Calculations on SiH2(NEt2)2 adsorbed on bare β-Si3N4(0001) (intact molecule, surface coverage 0.67 nm^-2) with r2SCAN+rVV10 (remark: partly dissociated, with a bond stretched by over 18%; the surface is metastable, as it has a lower form; at best metastable, as a reacted form is lower in r2SCAN+rVV10) yield a shortest N-Si bond length between adsorbate and surface of 1.81 Å, a shortest Si-N bond length between adsorbate and surface of 1.76 Å, a maximum change in Si–N bond length upon adsorption of 0.416 Å, a maximum change in C–N bond length upon adsorption of 0.062 Å and a maximum change in Si–H bond length upon adsorption of -0.021 Å.

With rev-vdW-DF2, we obtain for SiN(C(CH3)(NCH(CH3)2))(CH(CH3)2) adsorbed on Ni/Si-terminated NiSi(010) (axes b < a < c) (remark: the surface itself rearranges) a minimum adsorbate–surface N–Si distance of 1.88 Å, a minimum adsorbate–surface Si–Ni distance of 2.33 Å, a shortest Si_ads–Si_surf distance of 2.36 Å, a maximum C-C bond length within the adsorbate of 1.53 Å, a longest C-N bond length in the adsorbate of 1.50 Å and a d_N–Si of the adsorbed species of 1.85 Å.